Crystal  System  Functional  Remark  RA [fΩ m²]  Electron reflection coefficient R (mean), (3 -4 0) side incidence [%]  Electron reflection coefficient R (mean), (2 -11 10) side incidence [%]  Landauer conductance per unit area [×10¹⁵ S/m²]
asymmetric 52.2° grain boundary (3 -4 0)/(2 -11 10) (Σ75) in fcc Ir  -  LAK + Landauer transport  the same calculation in r2SCAN missed its lab check  0.616  55.4  54.7  0.8941
Ru-on-Al point defect in the 52.2° asymmetric (3 -4 0)//(2 -11 10) Σ75 grain boundary of RuAl (CsCl structure)  antisite coverage 1.5 atoms/nm², most stable arrangement identified  LAK + Landauer transport  the same calculation in r2SCAN missed its lab check on pure metals' clean boundaries; without spin, though a magnetic state lies lower  1.44  66.1  66.3  0.4583